1. monoclinic Pt2Mo2SSe4Te3 in No. 6: r²SCAN (remark: doubtful: it includes the strain energy of another functional's geometry) ΔE_mix vs. Pm Mo4SSe4Te3 and Pm Pt4SSe4Te3 76.22 meV/atom
2. MoPt3SSe4Te3 in Pm: MACE-MPA-0 (machine-learned potential) (remark: doubtful: it includes the strain energy of another functional's geometry) ΔE_mix vs. Pm Mo4SSe4Te3 and Pm Pt4SSe4Te3 55.11 meV/atom